Simulation summary

orthorhombic Pb2SbNbO6 (space group Amm2)
functional: PBEsol
lowest optical phonon at the zone centre (negative if imaginary): -38.93 cm⁻¹
mean electronic relative permittivity: 6.410
long-wavelength refractive index (mean over directions): 2.532

Hf2SnO6 (space group P-3m1), at 5 GPa
functional: PBEsol
lowest optical phonon at the zone centre (negative if imaginary): 91.97 cm⁻¹

TaNb3N4 (space group Pmm2), +1.5% biaxial strain in the (001) plane
functional: PET-OMat-S (machine-learned potential)
lowest optical phonon at the zone centre (negative if imaginary): 163.6 cm⁻¹

tetragonal GaNaS2 (space group I4/mcm)
functional: r2SCAN
lowest optical phonon at the zone centre (negative if imaginary): 70.30 cm⁻¹

orthorhombic Sn2PbBaO6 (space group Amm2)
functional: r2SCAN
lowest optical phonon at the zone centre (negative if imaginary): -26.69 cm⁻¹

rhombohedral SiGe (space group R-3m), (10-10) plane strained biaxially by +2%
functional: PBE
lowest optical phonon at the zone centre (negative if imaginary): 87.64 cm⁻¹

1T-rhodium ditelluride, (0001) plane strained biaxially by +1.2%
functional: PBEsol
lowest optical phonon at the zone centre (negative if imaginary): 114.0 cm⁻¹

orthorhombic PtRuMn2Sb2 (space group Pmn21)
functional: MACE-MPA-0 (machine-learned potential)
lowest optical phonon at the zone centre (negative if imaginary): 31.37 cm⁻¹